Simulation summary

RPBE on r2SCAN geometries predicts that vacancy-mediated migration of bismuth in vanadium aluminum carbide (P63/mmc, no. 194) (substitutional on the Al site, paired with V_Al) (remark: the same calculation in r2SCAN missed its lab check; may not be converged with the cell's size) has an extrinsic diffusion activation energy (fixed vacancy concentration) of 0.22 eV.
LAK on r2SCAN geometries predicts that a Ga atom (bonded to 5 O; 3.37 Å from the defect) at interstitial H (charge +1; as a hydroxyl; nearest metals Zn at 2.5 Å, Ga at 2.5 Å, Zn at 2.5 Å, Zn at 2.6 Å and Ga at 2.8 Å) in amorphous oxide of Ga and Zn in the atomic ratio 1:1 (remark: such values missed their lab check; a learned potential made the glass; includes a lasting rearrangement of the glass) has a ⁷¹Ga NMR quadrupolar coupling parameter C_Q of 10.9 MHz.
HSE06 + transition-state theory with a kT/h prefactor gives a normal Al-O bond in the near-interface region of Al2O3 on GaN(0001) (1.1 Å into the amorphous Al2O3 from interface 2, the N face, (000-1), of GaN against Al2O3, total charge 0, reaction: among the atoms of Al-O + HF, a step that breaks Al-O and O-H and forms Al-O and O-H) (remark: one path at one site in one model; a more direct path may be much lower; not checked against measurements) a log10 of the ZPE-corrected forward rate constant in s⁻¹ at 125 °C of -16.3, a log10 of the ZPE-corrected forward rate constant in s⁻¹ at 400 °C of -4.2, a common logarithm of the zero-point-corrected back-reaction rate in s⁻¹ at 125 °C of -11.7 and a common logarithm of the zero-point-corrected back-reaction rate in s⁻¹ at 400 °C of -1.4.
GGA-PBEsol gives a 3-atom Fe cluster on the bare RuO2(110) surface (lowest-lying isomer found, unreacted with the support) (remark: the same calculation in r2SCAN+rVV10 missed its lab check; rests on an intact structure that is metastable against reacting with the surface; the slab's magnetism may be an artefact) a per-atom dissociation energy of the supported cluster into isolated adatoms of 0.40 eV, an E_(N−1) + E_1 − E_N (adsorbed clusters and isolated adatom) of 0.72 eV, an E_form per atom (vs. bulk metal) of 0.96 eV and a cohesive energy per atom of the adsorbed cluster, including its bonding to the surface, vs. free atoms (positive = bound) of 4.70 eV.
HSE06 on r2SCAN geometries predicts that diamond (Fd-3m) with 3.12% of the C atoms replaced by Bi (5.5×10²¹ cm⁻³) (periodic dopants in charge state q = 0, undoped lattice parameters from r2SCAN, w/o SOC) (remark: not checked against measurements; dopant states pin the Fermi level, so the carrier count is an estimate) has an electron Fermi energy (E_F − E_c) from the unperturbed host band structure at the same carrier concentration of 0.164 eV and a rigid-band density of states at the Fermi level of the undoped host at the same electron concentration of 5.7e+21 per eV per cm³.
HSE predicts that the lithium–hydrogen complex (Li_Al–H_i) in aluminum nitride (charge 0, spin 1/2, about Cs symmetry, nucleus: Al with 4 N at 1.88 to 1.90 Å, 4.63 Å from the atom with the most spin, mean of 2 alike) (remark: the isotropic part lacks core polarization) has an isotropic hyperfine parameter a for ²⁷Al of -0.10 MHz and a ²⁷Al anisotropic hyperfine constant b (A∥ = a + 2b) of 1.21 MHz.
r2SCAN+rVV10 gives the reaction In-O + NH3 → In-NH2 + H-O of one molecule with one In-O bond in amorphous In2O3 (at one 2.16 Å bond picked as typical, with the attacked In bonded to 6 O, and the leaving O to 4 In at angles of 100°, 110° and 127° to the bond, with the molecule beside it, before it reacts) (remark: a learned potential made the glass; other bonds change too) a distance between the attacked In and the leaving O of 2.13 Å, an In–N distance (attacked atom to the molecule's N) of 3.64 Å, a distance between the attacking molecule's nitrogen and the transferring hydrogen of 1.03 Å and a d(O_leaving–H_transferred) of 3.20 Å.
harmonic transition-state theory on optB88-vdW//rev-vdW-DF2 gives the reaction SiH3CH3* → CH3* + SiH3* on Co/Si-terminated CoSi(100) precovered with 1.9 (EtCp) per nm² (supercell area of 1.56 nm²) (remark: the same calculation in rev-vdW-DF2 missed its lab check on clean surfaces' barriers) a log₁₀(k_−1/s⁻¹), reverse step, per site with θ = 1 for each reacting adsorbate, T = 300 °C of 3.7 and a log10 of the reactive sticking coefficient at 300 °C, neglecting site blocking by the layer of -3.1.
r²SCAN gives the nitrogen–tantalum complex (N_O–Ta_Zr) in monoclinic zirconium oxide (ground-state configuration in each charge state) (remark: its two charges lie on unlike sites or axes; one charge would lose its carrier to a band; not checked against measurements) a (0/-1) charge transition level above the VBM of 4.19 eV, a d(E_T − E_V)/dp, 0/-1 level of 21 meV/GPa and a shift per unit pressure of the (0/-1) trap depth measured from the conduction band edge, E_C − E_T of -20 meV/GPa.
rev-vdW-DF2//r2SCAN+rVV10 gives the reaction O-Zr(NEtMe)3* + N2H4 → O-Zr(NEtMe)2(NHNH2)* + HNEtMe (co-reactant's ligand exchange; following O-H* + Zr(NEtMe)4 → O-Zr(NEtMe)3* + HNEtMe; the grafted Zr is bonded to one O and one OH of the surface) on hydroxylated α-cristobalite SiO2(101) (single silanols, 4.9 OH/nm²) (cell area 1.63 nm²) (remark: r2SCAN+rVV10 missed its lab check on barriers; a barrierless path may exist; a higher saddle may lie on the way; a lower path may exist) an activation energy from the adsorbed state of 0.77 eV and a TS energy relative to isolated reactants of -0.15 eV.
transition-state theory with Eckart tunneling on ωB97M-V//ωB97X-D3(BJ) (ωB97X-V for some structures) gives the gas-phase abstraction Ru(η4-C4H6)(η6-C6H5Et) + O → Ru(cyclo[C(CH2CH2)CHCHCHCHCH])(CH2CHCHCH2) + OH (PhEt: ethylbenzene) (remark: not checked against measurements; in ωB97M-V at 300 °C it's limited by collisions, so only an upper bound; overstated, as the saddle lies below the reactants; the pair may be trapped as a complex) a decadic logarithm of the reaction rate constant in cm³ per molecule per second at 100 °C in the high-pressure limit of -9.2, a decadic logarithm of the reaction rate constant in cm³ per molecule per second at 200 °C in the high-pressure limit of -9.2, a decadic logarithm of the reaction rate constant in cm³ per molecule per second at 300 °C in the high-pressure limit of -9.2 and a decadic logarithm of the reaction rate constant in cm³ per molecule per second at 400 °C in the high-pressure limit of -9.1.
r²SCAN gives an H atom (neighbours Ga at 1.60 Å (which has 4 O), Ga at 2.05 Å (3 O); nearest O at 2.67 and 2.71 Å) at an O vacancy holding one H (charge -1; as H on metal; the missing O was bonded to 1 In and 2 Ga; nearest metals Ga at 1.7 Å, Ga at 2.1 Å, Ga at 2.5 Å, In at 3.2 Å and In at 3.4 Å) in amorphous In-Ga-Zn oxide (In:Ga:Zn = 1:2:1) (remark: such values missed their lab check, which had only other elements; a learned potential made the glass; metals trap two of the electrons, and in HSE06 such forms are almost never as stable as charge +1; includes a lasting rearrangement of the glass) a ²H quadrupole coupling constant C_Q of 0.075 MHz and a quadrupolar asymmetry parameter η_Q of 0.12.
PBEsol on HSE06 geometries gives a substitutional indium dopant (In_C) in carbon (Fd-3m, no. 227) (charge 0, spin 1/2, about C3v symmetry, nucleus: C with 4 C at 1.52 to 1.55 Å, 2.27 Å from the atom with the most spin, mean of 3 alike) a ¹³C Fermi contact term a of 23.3 MHz, a dipolar part of the ¹³C hyperfine interaction, (A∥ − A_iso)/2 of 5.18 MHz and a Voronoi spin population of the atom of 0.039 electrons.
HSE predicts that a vanadium substitutional on gallium in gallium(III) arsenide (charge -1, spin 3/2, about C3v symmetry, nucleus: Ga with 4 As at 2.42 to 2.46 Å, 3.93 Å from the atom with the most spin, mean of 3 alike) has a Voronoi spin population of the atom of 0.006 electrons, an integrated s spin density inside the atomic PAW sphere of 0.002 electrons, a net p-electron spin within the atom's projector augmented-wave sphere of 0.001 electrons and an integrated d spin density inside the atomic PAW sphere of 0.001 electrons.
HSE06-D3(BJ)//r2SCAN+rVV10 predicts that the reaction Sc* + 3 F* + 2 CH3CN(g) → Sc vacancy + ScF3(CH3CN)2(g) at a top Sc atom (originally bonded to 5 F) on ScF3(100) slab at its fivefold-coordinated site (1.62 nm² supercell) (remark: not checked against measurements; includes a rearrangement of the surface; the vacancy's form may be peculiar to r2SCAN+rVV10) has an overall energy of reaction per atom etched of 3.94 eV.
r2SCAN with a full core hole gives an O atom (neighbours Ga at 1.96 Å (which has 5 O), In at 2.16 Å (6 O), In at 2.21 Å (6 O), In at 2.26 Å (5 O)) in a-InGaZnO4 (cooling rate 3 K/ps) (defect-free, melt-quenched sample 6, broadened by 1 eV, energy scale aligned to the experimental peak of ZnO) (remark: such values missed their lab check; a learned potential made the glass) an oxygen K-edge XAS onset (0.25 Mb cross-section threshold) of 532.09 eV, a center of gravity of the O K-edge absorption from 528 to 548 eV of 538.45 eV, an O K-edge XAS peak position (1st of 3 peaks) of 533.8 eV, an O K-edge NEXAFS peak energy (2nd peak out of 3) of 537.2 eV and an O K-edge photoabsorption peak location (no. 3 of 3) of 539.3 eV.
GGA-PBEsol predicts that polar orthorhombic (Pca21) HfO2 with Al on 6.25% of the cation sites and W on 3.12% of the cation sites (fully relaxed (zero stress), one Hf29Al2WO64 SQS realization, single ferroelectric domain, Voigt axes 1 ∥ long lattice vector and 3 ∥ P counted from fluorite) (remark: not checked against measurements) has a piezoelectric tensor element e33 of -1.63 C m⁻², a piezoelectric tensor element e31 of -2.44 C m⁻², a piezoelectric tensor element e32 of -1.71 C m⁻², a piezoelectric tensor element e15 of -0.42 C m⁻² and a piezoelectric tensor element e24 of 0.71 C m⁻².
GGA-PBEsol predicts that Ce-doped wurtzite ZnO with Ce on 2.08% of cation sites and charge-compensating vacancies on 2.08% of cation sites (fully relaxed, single Zn46CeO48 SQS) (remark: the same calculation in r2SCAN+rVV10 missed its lab check) has an ε_∞ perpendicular to c of 5.23 and a high-frequency relative permittivity ε_∞ along c of 5.30.
PBE0-D3(BJ)/SMD//B3LYP-D4 gives Si–N bond scission by N(CH3)4⁺/OH⁻ in water for the Si(NH2)(OH)2-NH2 cluster model of silicon nitride (3 more waters included explicitly, 1 mol dm⁻³ etchant with its components already associated, proceeds associatively) (remark: this method missed its lab check; in ωB97M-V/SMD it lies below a neighboring minimum, so is no barrier from that side) a Gibbs free energy of TS3 (Si-N bond cleavage and H transfer) relative to the separated reactants at 25 °C of 9.3 kJ/mol.
ωB97X-D3(BJ) predicts that the reactant complex of the gas-phase abstraction In(CH3)3 + NH2 → In(CH2)(CH3)2 + NH3 (doublet) has a ΔS with respect to the free reactants at 298 K and 1 bar of -124.0 J/(mol K), an In–N distance for the extra bond between the two reactants of 2.04 Å, an In–N Mayer BO (additional inter-reactant bond) of 1.02, a Hirshfeld charge of the first reactant fragment of 0.27 e and a net spin population on the first reactant fragment of 0.97.
RPBE//rev-vdW-DF2 predicts that the surface step Si2Cl6* → SiCl2SiCl3* + Cl* on the Ni termination of δ-Ni2Si(100) (cell axes b < a < c) covered beforehand with 3.8 CO per nm² (supercell area of 1.05 nm²) (remark: the layer rearranges into a higher form than its reference, and a lower one may exist; any barrier to entering the layer is left out; DFT didn't follow the whole path) has an apparent activation barrier, referenced to the gas-phase reactant of 1.64 eV.
r²SCAN predicts that Ni3Si (Pm-3m) (L12 structure, in shear on (111) along [11-2], other stresses relaxed) has a shear-induced dilatation at 1.4% shear strain of 0.0 % and a shear-induced dilatation at 3.5% shear strain of 0.1 %.
optB86b-vdW gives PtSSe over PtSe2 (Se, Pt and S planes from the bottom up) at the AbC AcB/AbC BaC midpoint stacking (anion positions in capital letters, lowest plane first, strained to remove the lattice mismatch) (remark: not checked against measurements) a potential step (top vacuum minus bottom vacuum) of -696.6 mV.
r2SCAN ΔSCF on r2SCAN+rVV10 geometries gives an O atom (bonded to C and Al; accepting an H bond from N) of intact adsorbed AlMe2(OiPr) on (111)-oriented TiN with one NH on every N site of the next growth layer (adsorption density 1.08 nm⁻²) (remark: not checked against measurements; an idealized termination) an initial-state part of the O 1s shift (relative to O bonded to C and Al in gaseous AlMe2(OiPr), after adding the adsorbate-free surface's work function) of -1.49 eV.